Simulation summary

DFT (LDA) predicts that the (11-20) facet of In3P2Sb (P3m1, no. 156) (t_film = 8.6 Å) has an ionization energy of 5.02 eV.

DFT (r2SCAN) predicts that the (100) facet of HfPtGe2 (Pmn21, no. 31) (t_film = 5.8 Å) (remark: doubtful) has a density of states within about 0.2 eV of the Fermi level of 0.251 states/eV per atom.

r2SCAN+rVV10 gives Fe(V) in α-Sr2VO4 (I4/mmm, no. 139) (site fraction 1/5) a density of states within about 0.4 eV of the Fermi level of 0.192 states/eV per atom, a spin polarisation near the Fermi level of 76.60 %, a net spin moment of the cell of 7.717 μB and a largest spin moment on one atom of 3.826 μB.

rigid-ion Morse (force field) gives BaSrTiSnO6 (Pmmm, no. 47) (remark: doubtful: the cell and its end members may not have kept one structure) an energy of mixing from Ba2TiSnO6 and Sr2TiSnO6 in the P4/mmm structure of 1.850 meV/atom.

rev-vdW-DF2 predicts that the (010) surface of ScInN2 (Pmmn) (6.9 Å film) has an ionization energy of 4.39 eV.

HSE06@PBE predicts that Li4NCl (R-3m, no. 166) has a calculated smallest direct gap of 3.105 eV.

vdW-DF-C09 predicts that the (10-10) surface of IrCo3Ni2 (P-3m1) (8.8 Å film) has a density of states within about 0.2 eV of the Fermi level of 1.329 states/eV per atom, a spin polarisation near the Fermi level of -51.06 % and a largest spin moment on one atom of 1.868 μB.

PBE+D3(BJ) predicts that a two-dimensional crystal of Ta2Nb2SSe7 (Cm, no. 8) (1-layer slab) has a cleavage energy of 0.56 J/m².